| Formula | Space group | System | Method | Remark | Ionization potential [eV] |
|---|---|---|---|---|---|
| (010) ordered ZnS0.8Se0.2 surface | Cm | 5.7 Å film | DFT-PBEsol | - | 5.91 |
| In2SeS | Pm | sheet, 2 layers | DFT (LDA) | - | 5.89 |
| HfO2 | - | (001)-oriented film, about 13 Å thick | HSE06@PBE | - | 7.14 |
| BiSbSe2Te | R3m | two-dimensional structure, 3 layers | r²SCAN+D4 | doubtful | 5.34 |
| Sn4Se5S3 | Cm | sheet, 2 layers | DFT (LDA) | doubtful | 6.21 |
| wurtzite LiBr | P63mc | (10-10) surface, 10.7 Å film | DFT-PBE | - | 7.08 |
| Li4PCl | R-3m | (11-20) surface, 6.3 Å film | DFT-PBE | - | 3.99 |
| (111) Li3As surface | Pm-3m | 4.5 Å film | DFT-r2SCAN | - | 4.25 |